Calculations on monoclinic NiPd2Cu6 (C2/m, monoclinic) with r²SCAN yield a relative change in magnetic moment per unit volumetric strain, (dM/M)/(dV/V) of 2.74 and a B of 171 GPa.
Calculations on Ba2Bi2O5 (P21/c) with r²SCAN yield a Bader volume averaged over Ba sites of 23.9 Å^3, a Bader volume averaged over Bi sites of 21.9 Å^3 and a Bader volume averaged over O sites of 15.6 Å^3.
With r2SCAN+rVV10, we obtain for triclinic C6H7IN2S (P-1, triclinic) a S 3p electron count per atom (filled states) of 4.3, an occupied S 3p band center relative to the valence band maximum of -1.64 eV, an I 5p electron count per atom (filled states) of 5.7 and an occupied I 5p band center relative to the valence band maximum of -0.73 eV.
Calculations on tetragonal Ti3Zn2In (P4/mmm, tetragonal) with r²SCAN yield a mean atomic volume of 17 Å³/atom.